{"formula": "cadmium zinc oxide CdZnO₂", "sg": "P4̄m2", "case": "+1.5% uniaxial strain parallel to [100]", "xc": "PET-MAD-S 1.6 (machine-learned potential)", "mean atomic volume [Å^3/atom]": 13.9}
{"formula": "KGaF₄ (potassium tetrafluorogallate)", "sg": "I4̄m2", "xc": "PET-MAD-S 1.6+D3(BJ) (machine-learned potential)", "remark": "without LO-TO splitting", "highest-frequency Γ mode without LO–TO splitting [1/cm]": 629}
{"formula": "WGeSi", "sg": "Cmcm", "case": "biaxially strained by -1% in the (010) plane", "xc": "r²SCAN", "ΔE vs. the undeformed cell [meV atom⁻¹]": 4.546, "average in-plane stress (tensile positive) [GPa]": -5.008}
{"formula": "RuCu intermetallic", "sg": "Pm3̄m", "xc": "PET-OMat-S (machine-learned potential)", "mean atomic volume [Å^3/atom]": 12.9}
{"formula": "LiGaS₂ (lithium thiogallate)", "sg": "R3m", "xc": "SevenNet-0 (machine-learned potential)", "arithmetic mean of the Voigt and Reuss shear moduli [GPa]": 14.15, "Young's modulus (Voigt–Reuss–Hill average) [GPa]": 36.30, "C11 [GPa]": 62.77, "C12 [GPa]": 30.96, "C13 [GPa]": 9.08, "C33 [GPa]": 40.88}
{"formula": "Cd₆S₃Se₂Te", "sg": "Cm", "case": "uniaxial strain ∥ [001]: -1.5%, transverse dimensions constant", "xc": "PET-OMat-S (machine-learned potential)", "ΔE vs. the undeformed cell [meV atom⁻¹]": 1.381, "applied uniaxial stress (σ > 0 for tension) [GPa]": -1.014}
{"formula": "niobium tungsten titanium oxide NbWTi₂O₈", "sg": "P2/m", "case": "biaxially strained by +2% in the (010) plane", "xc": "TPSS", "density of states N(E) averaged over approximately EF ± 0.4 eV [states/eV per atom]": 0.458}
{"formula": "calcium bismuth chloride Ca₂BiCl", "sg": "P3m1", "xc": "GGA-PBEsol", "remark": "doubtful", "mh* (harmonic average over directions) [mₑ]": 0.650}